Computed values

OFR2 predicts that rutile VO2 (P42/mnm) (-2.4% uniaxial strain along [110]) has a total magnetic moment per atom of 0.33 Bohr magnetons per atom.
HSE06 predicts that the Na-Sn-Bi compound NaSnBi (P6$_3$mc, No. 186) (remark: doubtful: it includes the strain energy of another functional's geometry) has a formation energy of -0.19 eV/atom.
HSE06 predicts that AlBNAs (P3m1, No. 156) (constrained to the AlBNP lattice) has a computed E$_g$ of 0.00 eV.
HSE06 predicts that CaCu$_6$Ge$_2$ (calcium copper germanide) (P4/mmm, No. 123) has a density of electronic states g(E) within roughly 0.2 eV on either side of the Fermi level of 0.230 states/eV per atom.
PBEsol predicts that cubic strontium stannate (-1.5% isotropic strain within the (111) plane) has an electron effective mass of 0.21 m_0.
r2SCAN gives PbGe$_9$ (lead germanide) (I-4m2, No. 119) (+1% isotropic strain within the (100) plane) a computed E$_g$ of 0.00 eV.
r2SCAN predicts that the Co-Ni-Sn compound CoNi$_2$Sn$_8$ (P-1, No. 2) has a formation energy of 0.05 eV/atom.
r2SCAN+rVV10 predicts that Ge2SeTe (Pmn21) (+1.2% biaxial strain in the (010) plane) has a hole effective mass m$_h$* harmonically averaged over directions of 0.248 m_0, an energy relative to the unstrained structure of 1.705 meV per atom and an average in-plane stress (σ$_{xx}$ + σ$_{yy}$)/2 (tensile > 0) of 0.929 GPa.